First-principles data

Task: estimate the HISS+SOC result for LaYCN2O2 in #156 (at 20 GPa).
Answer: atomic volume 13 A^3/atom

Q: What does TM give for MgYPdAg in #160 (at the lattice parameters of MgLaPdAg)?
A: The DOS within ~0.2 eV of EF is 0.640 states/eV per atom and the mean magnitude of the group velocity on the Fermi surface is 5.214 10⁵ m/s.

Q: What does SevenNet-l3i5 (machine-learned potential) give for CuSnCl6 in R-3?
A: The formation energy per atom is -0.7 eV/atom.

Task: estimate the HSE06 hybrid DFT result for Cd2AgAlTe4 in #121 (at the lattice parameters of Mg2AgAlTe4).
Answer: calculated bandgap 1.8 eV

Q: What does HISS give for Hg2As3P in Pc?
A: The atomic volume is 26 A^3/atom.

Q: What does HSE06 hybrid DFT give for CrGaNb2O8 in #12?
A: The net spin moment is 0.2 μB/atom.

Task: estimate the DFT (PBEsol) result for AuAlSe2 in P42/m.
Answer: compression modulus 15 GPa

Task: estimate the r2SCAN meta-GGA result for Sn2GeSi2 in R-3m (-1.6% biaxial strain in the (0001) plane).
Answer: out-of-plane strain ε⊥ for the (0001) orientation 0.758 %

Q: What does PBEsol+SOC give for FeNi3 in I4/mmm?
A: The DOS within ~0.2 eV of EF is 1.016 states/eV per atom, the maximum atom-resolved spin moment is 2.779 μ_B and the magnitude of the largest atomic orbital magnetic moment is 0.058 μ_B.
In experiments on FeNi3 (Cu3Au type, Pm-3m), the ordered moment is 2.99 μB (for Fe, ordered state).

Q: What does WC give for RuAg in #123?
A: The DOS within ~0.2 eV of EF is 1.363 states/eV per atom and the mean magnitude of the group velocity on the Fermi surface is 3.768 10⁵ m/s.

Task: estimate the rSCAN result for Ba2ScRuO6 in #225 (remark: not the ground state).
Answer: net spin moment 0.3 μB/atom

Task: estimate the HSE06 hybrid DFT result for Mg2SiO4 in #164 (+1.5% (0001) biaxial strain).
Answer: calculated minimum direct band gap 6.523 eV
In experiments on unstrained Mg2SiO4 (forsterite, Pnma), the band gap is 8.8 eV (298 K, approximate value).

Q: What does DFT (PBEsol) give for GdAsO4 in I41/amd (+2.25% shear strain between [110] and [001])?
A: The frequency of the lowest Γ-point optical mode (negative values denote imaginary frequencies) is 81.36 cm⁻¹.

Q: What does DFT (PBEsol) give for B4P2NSb in #115?
A: The frequency of the lowest Γ-point optical mode (negative values denote imaginary frequencies) is -200.0 cm⁻¹.

Task: estimate the r2SCAN+rVV10 result for MnCoB in #46.
Answer: atomic volume 9 A^3/atom

Task: estimate the r2SCAN meta-GGA result for LiYS2 in #166.
Answer: low-frequency dielectric constant 18